Simulation summary

Ca2Ir4InGe3 [P-4m2] | LDA | density of states within about 0.4 eV of the Fermi level: 0.430 states/eV per atom
Ba4Ag2O [P21/m] | r2SCAN | density of states within about 0.4 eV of the Fermi level: 0.718 states/eV per atom
trigonal Hf₂ZrSeTe₅ [P3m1, #156] | optB88-vdW | density of states within about 0.4 eV of the Fermi level: 0.231 states/eV per atom
tetragonal HfGaS [P4/nmm, #129], neutral S on the Ga site, 48-atom simulation cell | N12 (remark: doubtful) | density of states within about 0.4 eV of the Fermi level: 0.282 states/eV per atom
monoclinic Al₆NAsSb₄ [C2, #5], neutral native N interstitial, 36-atom simulation cell | PBEsol | density of states within about 0.4 eV of the Fermi level: 0.203 states/eV per atom
tetragonal SrPt₂CuGa [I4̄m2, #119], Cd substituting for Cu, 1/5 substitution | PBEsol | density of states within about 0.4 eV of the Fermi level: 0.428 states/eV per atom
monoclinic W₅MoIr₅Cu [Pm, #6] | vdW-DF-C09 | density of states within about 0.4 eV of the Fermi level: 0.599 states/eV per atom
Fe2Pd8Al [C2/m] | LDA | density of states within about 0.4 eV of the Fermi level: 0.750 states/eV per atom | spin polarisation near the Fermi level: -45.43 % | largest spin moment on one atom: 3.218 μB
tetragonal Sr₂Pd₄SnSb₃ [P4̄m2, #115], neutral interstitial O atom, 30-atom simulation cell | r²SCAN+D3(BJ)-ATM | density of states within about 0.4 eV of the Fermi level: 0.429 states/eV per atom
tetragonal FePt₂Ni [P4/mmm, #123] | MS1 | density of states within about 0.4 eV of the Fermi level: 0.653 states/eV per atom | spin polarisation near the Fermi level: -53.17 % | largest spin moment on one atom: 3.386 μB
Hf3Zr3PdSb2 [P31m], neutral Zr vacancy, 27-atom cell | HSEsol | density of states within about 0.4 eV of the Fermi level: 0.576 states/eV per atom
hexagonal Sc₃SnN₂ [P6₃/mmc, #194], P substituting for N, 1/12 substitution | r2SCAN | density of states within about 0.4 eV of the Fermi level: 0.248 states/eV per atom
trigonal HgSb₂ [P3̄m1, #164], neutral interstitial N atom, 27-atom simulation cell | PBEsol | density of states within about 0.4 eV of the Fermi level: 0.350 states/eV per atom
tetragonal Fe₂Pt₂PdNi₃ [P4mm, #99], Zn substituting for Ni (next to 4 Fe, 6 Ni and 2 Pd), 1/12 substitution | r²SCAN+rVV10 | density of states within about 0.4 eV of the Fermi level: 0.656 states/eV per atom | spin polarisation near the Fermi level: -53.02 % | net spin moment of the cell: 38.81 μB | largest spin moment on one atom: 3.461 μB
WRh2Co [Amm2], Al substituting for Co, 1 in 8 | PBEsol | density of states within about 0.4 eV of the Fermi level: 0.729 states/eV per atom | spin polarisation near the Fermi level: -1.54 % | net spin moment of the cell: 2.832 μB | largest spin moment on one atom: 0.568 μB
rhombohedral Pd₂₀Te₇ [R3̄, #148], N substituting for Te (12-fold site), 1/7 substitution | PBEsol | density of states within about 0.4 eV of the Fermi level: 0.536 states/eV per atom
CaPdNiAl5 [Imm2], neutral Ni vacancy, 32-atom cell | LDA | density of states within about 0.4 eV of the Fermi level: 0.363 states/eV per atom
La4SnPTe2 [P2/m], neutral La vacancy (next to 2 P, 1 Sn and 3 Te), 32-atom cell | r2SCAN | density of states within about 0.4 eV of the Fermi level: 0.248 states/eV per atom
rhombohedral In₆Se₃S₅ [R3m, #160], Al substituting for In (next to 4 S), 1/12 substitution | r²SCAN+SOC | density of states within about 0.4 eV of the Fermi level: 0.215 states/eV per atom
orthorhombic Ta₉Zn₂Pd₂₅ [Immm, #71], middle impurity pair | rev-vdW-DF2 | density of states within about 0.4 eV of the Fermi level: 0.442 states/eV per atom
cubic BaAgSi [P2₁3, #198] | MS2 | density of states within about 0.4 eV of the Fermi level: 0.513 states/eV per atom
hexagonal LaPt₄Zn₆ [P6̄m2, #187] | HSE06 | density of states within about 0.4 eV of the Fermi level: 0.303 states/eV per atom
monoclinic ZrSi₂ [C2/c, #15], Ga substituting for Si (next to 2 Si and 6 Zr), 1/20 substitution | PBEsol | density of states within about 0.4 eV of the Fermi level: 0.228 states/eV per atom
Sr2CoO2Cl2 [I4/mmm], neutral Cl vacancy, 35-atom cell | PBEsol | density of states within about 0.4 eV of the Fermi level: 0.409 states/eV per atom | spin polarisation near the Fermi level: -77.05 % | net spin moment of the cell: 10.21 μB | largest spin moment on one atom: 1.930 μB
rhombohedral Mn₅Al₈, Hf substituting for Mn (next to 3 Al and 9 Mn), 1/10 substitution | r2SCAN | density of states within about 0.4 eV of the Fermi level: 0.502 states/eV per atom | spin polarisation near the Fermi level: -26.36 % | net spin moment of the cell: 24.04 μB | largest spin moment on one atom: 3.162 μB
hexagonal Pt₂Sn₃ [P6₃/mmc, #194], Pb substituting for Pt, doped with 25% lead | HSE06 | density of states within about 0.4 eV of the Fermi level: 0.327 states/eV per atom
tetragonal BaCaMgAu₂ [I4̄m2, #119] | r²SCAN+SOC | density of states within about 0.4 eV of the Fermi level: 0.577 states/eV per atom
tetragonal Au₂Cu [I4/mmm, #139], Ag substituting for Au, 1/18 substitution | r2SCAN | density of states within about 0.4 eV of the Fermi level: 0.266 states/eV per atom
orthorhombic Pd₃Cu₁₃ [Amm2, #38], neutral Pd on the Cu site (site 5 of 7), 32-atom simulation cell | r2SCAN | density of states within about 0.4 eV of the Fermi level: 0.309 states/eV per atom
triclinic Nb₂W₂S₇Se [P1, #1], I substituting for S (site 6 of 7), 1/28 substitution | HSE06+D3(BJ) | density of states within about 0.4 eV of the Fermi level: 0.315 states/eV per atom
tetragonal Sr₂MgPd₄Si₃ [P4̄m2, #115], neutral native Si interstitial, 40-atom simulation cell | MS0 | density of states within about 0.4 eV of the Fermi level: 0.437 states/eV per atom
trigonal Ca₃In₄Ge₂ [P31m, #157] | LDA | density of states within about 0.4 eV of the Fermi level: 0.377 states/eV per atom